Relaxed structures from a DFT study of these cases:
- H2 adsorbed on amorphous SiO2 with 4.1 OH per nm², carrying the product of O-H* + MoCp2H2 → O-MoH(C5H5)2* + H2
- the reaction MoH(C5H5)2* + H2 → MoH2(C5H5)* + CpH on amorphous SiO2 with 4.1 OH per nm², carrying the product of O-H* + MoCp2H2 → O-MoH(C5H5)2* + H2
- the reaction MoH(C5H5)2* + H2 → MoH2(C5H5)2* + H* (with that H on an atom that held the fragment, and then MoC10H12 leaves to the gas) on amorphous SiO2 with 4.1 OH per nm², carrying the product of O-H* + MoCp2H2 → O-MoH(C5H5)2* + H2

They can include metastable forms and reference structures, such as a clean host or a free molecule. Learned potentials proposed many of the starting structures, and made any amorphous part.

A slab (H12O60Si29), relaxed in r2SCAN+rVV10 with the first 34 atoms held:
101
Lattice="12.0481 0 0 -0.1842 12.0409 0 0 0 27.5" pbc="T T F"
H 6.495 8.504 6
H 1.397 2.37 6.221
H 5.891 4.253 6.189
H 11.44 11.547 6.236
O 0.269 11.59 6.618
O 0.771 2.226 6.933
O 8.161 3.645 7.092
H 10.634 4.226 7.212
Si 6.606 3.958 7.436
Si 6.571 8.685 7.449
Si 0.771 0.764 7.654
O 7.192 10.182 7.744
H 2.94 4.14 7.884
Si 9.444 3.98 8.027
O 5.941 2.668 8.148
O 7.549 7.546 8.092
O 5.076 8.57 8.086
O 2.237 0.405 8.21
O 6.488 5.182 8.481
O 9.145 0.083 8.704
O 11.695 0.874 8.784
O 9.067 5.368 8.81
O 3.884 10.753 8.875
O 9.703 2.679 8.951
Si 7.654 6.183 8.968
Si 7.948 10.878 9
Si 3.326 0.06 9.346
Si 10.2 1.178 9.301
Si 4.285 9.267 9.312
O 8.806 9.659 9.647
O 2.968 8.441 9.835
O 6.863 11.426 10.101
O 5.329 9.28 10.562
O 2.308 11.819 10.685
Si 3.016 4.297 9.329
O 3.014 5.893 9.456
O 4.472 1.164 9.661
Si 5.362 2.516 9.667
O 4.387 3.75 9.988
O 1.812 3.588 10.154
O 7.314 6.423 10.531
Si 2.849 7.019 10.572
O 6.524 2.616 10.814
O 10.338 1.092 10.903
Si 9.199 9.467 11.214
O 1.408 6.781 11.275
O 11.732 3.271 11.536
O 10.682 9.995 11.502
O 4.137 7.025 11.572
Si 1.301 3.312 11.669
O 8.997 7.956 11.712
Si 7.106 11.483 11.702
O 9.039 3.181 11.76
Si 10.453 2.368 11.905
Si 4.961 8.397 11.91
Si 7.612 2.437 12.002
Si 7.653 7.076 11.964
Si 2.006 0.279 12.142
O 7.946 0.858 12.072
O 8.182 10.361 12.104
O 1.948 1.913 12.219
O 0.327 11.789 12.373
O 6.408 7.996 12.494
O 1.69 4.572 12.641
Si 1.17 6.122 12.747
O 5.859 11.297 12.715
Si 11.425 10.574 12.815
O 3.968 9.253 12.85
O 7.935 6.022 13.146
O 11.708 6.155 13.337
O 2.759 11.615 13.268
O 10.709 1.84 13.399
O 0.23 9.324 13.37
O 7.151 2.774 13.527
O 1.964 7.178 13.708
O 10.35 11.23 13.871
Si 3.357 10.265 13.958
Si 1.16 8.444 14.375
H 7.993 10.298 14.407
Si 5.954 11.23 14.36
Si 10.337 0.698 14.476
Si 8.264 6.387 14.714
O 9.698 7.158 14.728
Si 7.393 1.824 14.831
O 7.136 10.226 14.846
O 6.261 0.689 14.93
O 8.799 1.016 14.891
Si 11.198 6.571 14.855
O 2.278 9.489 14.888
O 4.567 10.671 14.937
H 7.004 8.211 15.179
O 7.11 7.275 15.395
O 0.141 7.748 15.421
O 8.526 5.038 15.563
O 11.323 0.773 15.752
H 7.85 4.385 15.811
O 11.257 5.293 15.84
H 10.371 4.927 15.996
O 7.214 2.828 16.102
H 11.492 1.628 16.153
H 6.965 2.451 16.948
